{"formula": "α-cristobalite SiO2(101) with a single-silanol density of 4.9 nm⁻²", "case": "band of the Si-O stretch of OH bonded to Si (mixed with the motion of the slab's own bonds; bend of CH bonded to two C and Ir; one mode per cell) at the reacting site after the step O-H* + Ir(MeCp)(chd) → O-Ir(chd)* + MeCpH (chd = 1,3-cyclohexadiene), 1.6 nm² surface cell", "xc": "DFT-PBEsol", "remark": "such values missed their lab check in r2SCAN+rVV10; the product may have lower forms", "ω_harm [1/cm]": 966}